{"formula": "cubic rocksalt (B1) AlN with beryllium and hafnium substituting 16.7% and 16.7% of the cations, respectively", "case": "zero stress, one Al32Be8Hf8N48 special quasirandom structure (SQS)", "xc": "DFT-r2SCAN", "remark": "the same calculation in r2SCAN+rVV10 missed its lab check", "energy relative to the wurtzite phase [meV per formula unit]": 261.4}
{"formula": "H-covered Ge(110)", "case": "reaction SnH4(g) + H* → SnH3* + H2(g) (exchange with a surface group; the two bonds swap partners) at a surface Ge atom, 1.36 nm² cell", "xc": "transition-state theory on r2SCAN+rVV10", "remark": "not checked against measurements", "log10 of the rate of crossing the barrier in s⁻¹ (from the gas at 1 Torr, per free site, 300 °C)": -10.6, "log10 of the rate of crossing the barrier in s⁻¹ (from the gas at 1 Torr, per free site, 400 °C)": -8.5, "log10 of the rate of crossing the barrier in s⁻¹ (from the gas at 1 Torr, per free site, 500 °C)": -7.0, "log10 of the rate constant of crossing the barrier in s⁻¹ (from the adsorbed state, 300 °C)": -2.4}
{"formula": "hcp elemental lead", "case": "J ⟂ [0001] within the (11-20) surface plane, single crystal, Fuchs-Sondheimer-type diffuse surfaces with p = 0", "xc": "r2SCAN + a Boltzmann size-effect model", "remark": "the phonons aren't converged; the lattice has imaginary phonons at 295 K in one or more functionals", "thin-film resistivity at 295 K (5 nm thick) [μΩ cm]": 35.2, "thin-film resistivity at 295 K (10 nm thick) [μΩ cm]": 31.4, "thin-film resistivity at 295 K (20 nm thick) [μΩ cm]": 29.4}
{"formula": "tantalum(III) nitride (TaN)", "sg": "P-6m2", "case": "randomly placed Cl atoms on N sites, 5.9 defects per 100 lattice sites, i.e. 12% of the N sublattice", "xc": "LDA on PBEsol geometries", "density of states at the Fermi level [states/(eV atom)]": 0.27}
{"formula": "symmetric [1-100] tilt GB on the (33-62) plane in hcp Ru", "xc": "DFT-r2SCAN", "remark": "not checked against measurements", "work of separation [J/m²]": 5.23}
{"formula": "the aqueous cleavage of the In-O bond of InF2(H2O)-OIn(OH)2(H2O) (a cluster model of In2O3) by HCl", "case": "3 further explicit waters, etchant at 1 mol/L, its parts already together, an alternative to the lowest path found, a path on which the metal first binds the new group", "xc": "ωB97M-V/C-PCM//B3LYP-D4", "remark": "this method missed its lab check; the metal has fewer neighbors than in many solids, so may react far more easily than its film; the metal may hold too few waters; ωB97M-V's barriers on metals are below measured ones; forms with a further bridge, which can be much lower, were left out", "Gibbs energy barrier at 25 °C (largest rise from the reactants or any minimum reached first) [kJ/mol]": 83.0}
{"formula": "the gas-phase insertion SiH4 + GeH2 → GeH3SiH3", "xc": "transition-state theory with Eckart tunneling on r2SCAN-D4//ωB97X-D3(BJ)", "remark": "the same calculation in ωB97M-V missed its lab check on rates; overstated, as the saddle lies below the reactants; may be far slower at low pressure", "log10 of the rate constant in cm³ molecule⁻¹ s⁻¹ (100 °C, high-pressure limit)": -9.3, "log10 of the rate constant in cm³ molecule⁻¹ s⁻¹ (200 °C, high-pressure limit)": -9.3, "log10 of the rate constant in cm³ molecule⁻¹ s⁻¹ (300 °C, high-pressure limit)": -9.3, "log10 of the rate constant in cm³ molecule⁻¹ s⁻¹ (400 °C, high-pressure limit)": -9.4}
{"formula": "Si(100)-(2×1), with one H on each dimer atom", "case": "C atom (in C5H6F3O2; bonded to H, O and 2 C) of reacted trifluoroacetylacetone (enol) (turned into C5H6F3O2 (with H from the slab, on Si)), coverage 0.85 per nm²", "xc": "PBEsol ΔSCF on r2SCAN+rVV10 geometries", "remark": "not checked against measurements; other products may be lower", "core-level C 1s binding-energy shift (relative to C bonded to O and 2 C in gaseous Htfac, 1.24, 1.41 and 1.54 Å from its heavy neighbours) [eV]": -1.93}